Calculated properties

[r2SCAN shifted to the HSE06 gap] KPdF₄ [Cmcm]: zero-frequency electronic refractive index = 2.13, optical dielectric constant = 4.53, RI at 589 nm = 2.73, birefringence Δn at long wavelengths = 0.913, refractive-index anisotropy at 589 nm = 1.950, energy at which direct absorption first reaches 1 per micrometre = 2.46 eV
[r2SCAN+rVV10 shifted to the HSE06 gap] Sr₂SnS₄ [Cmmm]: zero-frequency electronic refractive index = 2.20, optical dielectric constant = 4.83, RI at 589 nm = 2.39, birefringence Δn at long wavelengths = 0.098, refractive-index anisotropy at 589 nm = 0.063, energy at which direct absorption first reaches 1 per micrometre = 2.15 eV
[r2SCAN+rVV10 shifted to the HSE06 gap] C₁₃H₁₇ClN₂O₃S [P-1]: zero-frequency electronic refractive index = 1.81, optical dielectric constant = 3.26, RI at 589 nm = 1.88, birefringence Δn at long wavelengths = 0.357, refractive-index anisotropy at 589 nm = 0.453, V-number = 13
[r2SCAN shifted to the HSE06 gap] AgBiOF₂ [Cmcm]: zero-frequency electronic refractive index = 2.02, optical dielectric constant = 4.09, RI at 589 nm = 2.09, birefringence Δn at long wavelengths = 0.145, refractive-index anisotropy at 589 nm = 0.174, energy at which direct absorption first reaches 1 per micrometre = 3.23 eV
[r2SCAN+rVV10 shifted to the HSE06 gap] SrSb₂S₄ [P2₁/c]: zero-frequency electronic refractive index = 2.90, optical dielectric constant = 8.38, RI at 589 nm = 3.37, birefringence Δn at long wavelengths = 0.359, refractive-index anisotropy at 589 nm = 0.582, energy at which direct absorption first reaches 1 per micrometre = 2.21 eV
[r2SCAN shifted to the HSE06 gap+SOC] Li₂PbGeSe₄ [I-42m]: zero-frequency electronic refractive index = 2.88, optical dielectric constant = 8.32, RI at 589 nm = 3.48, birefringence Δn at long wavelengths = 0.043, refractive-index anisotropy at 589 nm = 0.072, energy at which direct absorption first reaches 1 per micrometre = 1.77 eV
[r2SCAN+rVV10 shifted to the HSE06 gap] CsAgPtBr₆ [P312]: zero-frequency electronic refractive index = 2.00, optical dielectric constant = 3.99, RI at 589 nm = 2.25, birefringence Δn at long wavelengths = 0.067, refractive-index anisotropy at 589 nm = 0.213, energy at which direct absorption first reaches 1 per micrometre = 2.21 eV
[r2SCAN+rVV10 shifted to the HSE06 gap] C₁₃H₁₈ClNO₂ [P-1]: zero-frequency electronic refractive index = 1.77, optical dielectric constant = 3.13, RI at 589 nm = 1.83, birefringence Δn at long wavelengths = 0.439, refractive-index anisotropy at 589 nm = 0.542, V-number = 16
[r2SCAN+rVV10 shifted to the HSE06 gap] KScSn₂Br₈ [P2/m]: zero-frequency electronic refractive index = 2.10, optical dielectric constant = 4.41, RI at 589 nm = 2.23, birefringence Δn at long wavelengths = 0.052, refractive-index anisotropy at 589 nm = 0.089, V-number = 11
[r2SCAN+U shifted to the HSE06 gap] Pb2CoPoO6 [P-1]: zero-frequency electronic refractive index = 2.69, optical dielectric constant = 7.25, RI at 589 nm = 3.27, birefringence Δn at long wavelengths = 0.119, refractive-index anisotropy at 589 nm = 0.165, energy at which direct absorption first reaches 1 per micrometre = 1.46 eV
[r2SCAN+rVV10 shifted to the HSE06 gap] CaLaO2I [P21/m]: zero-frequency electronic refractive index = 1.95, optical dielectric constant = 3.82, RI at 589 nm = 2.00, birefringence Δn at long wavelengths = 0.067, refractive-index anisotropy at 589 nm = 0.073, V-number = 29
[r2SCAN shifted to the HSE06 gap] AgPdSbO4 [Imma]: zero-frequency electronic refractive index = 2.23, optical dielectric constant = 4.96, RI at 589 nm = 2.39, birefringence Δn at long wavelengths = 0.089, refractive-index anisotropy at 589 nm = 0.065, energy at which direct absorption first reaches 1 per micrometre = 2.49 eV
[r2SCAN shifted to the HSE06 gap] CsRbTc₂O₈ [R-3m]: zero-frequency electronic refractive index = 1.85, optical dielectric constant = 3.44, RI at 589 nm = 1.90, birefringence Δn at long wavelengths = 0.005, refractive-index anisotropy at 589 nm = 0.004, V-number = 24
[r2SCAN+rVV10 shifted to the HSE06 gap] K₃AuI₂ [Immm]: zero-frequency electronic refractive index = 1.87, optical dielectric constant = 3.50, RI at 589 nm = 1.95, birefringence Δn at long wavelengths = 0.005, refractive-index anisotropy at 589 nm = 0.014, V-number = 14
[r2SCAN+rVV10 shifted to the HSE06 gap] CsNaVSe3 [Cmcm]: zero-frequency electronic refractive index = 2.57, optical dielectric constant = 6.58, RI at 589 nm = 2.73, birefringence Δn at long wavelengths = 0.393, refractive-index anisotropy at 589 nm = 0.494, energy at which direct absorption first reaches 1 per micrometre = 1.52 eV
[r2SCAN+rVV10 shifted to the HSE06 gap] Ga₂Te₅ [Cc]: zero-frequency electronic refractive index = 3.69, optical dielectric constant = 13.6, RI at 589 nm = 4.57, birefringence Δn at long wavelengths = 0.861, refractive-index anisotropy at 589 nm = 1.424, energy at which direct absorption first reaches 1 per micrometre = 1.35 eV